First-principles data

MnCrVO<sub>4</sub> in Imma, orthorhombic was studied in r2SCAN+U, where its mean Bader atomic volume of manganese equals 11.8 Å³, its mean Bader atomic volume of chromium equals 7.8 Å³, its mean Bader atomic volume of vanadium equals 7.9 Å³ and its mean Bader atomic volume of oxygen equals 12.3 Å³.

CoRuRh<sub>6</sub> in P4/mmm, tetragonal was studied in DFT (r2SCAN), where its Co-site V<sub>zz</sub> equals 5.04 ×10²¹ V/m², its Co quadrupolar asymmetry parameter η<sub>Q</sub> equals 0.00, its magnitude of C<sub>Q</sub>(Co) equals 51.2 MHz, its max. NQR freq. (Co) equals 11.0 MHz, its Ru-site V<sub>zz</sub> equals 0.55 ×10²¹ V/m² and its Ru quadrupolar asymmetry parameter η<sub>Q</sub> equals 0.00.

CuHfTiS<sub>4</sub> in Imma, orthorhombic was studied in DFT (r2SCAN), where its formation energy equals -1.4 eV/atom.

Ca2MnAsO6 in P21/m was studied in hybrid DFT (HSE06), where its calculated band-gap energy equals 2.8 eV.